hydroxylated monoclinic HfO2(-111), with 2.3 terminal OH and 2.3 bridging OH per nm², loss peak (mostly the O-H stretch of hydrogen-bonded OH bonded to two Hf) in the infrared difference spectrum (after less before, reacting groups only, field normal to the surface, 20 cm-1 line width) of the step O-H* + MoOCl4 → O-MoOCl3* + HCl, 1.3 nm² cell
functional: r2SCAN+rVV10
remark: such values missed their lab check in r2SCAN+rVV10; other bonds also changed, which the equation doesn't show; the product may have lower forms
harmonic wavenumber: 3110 cm-1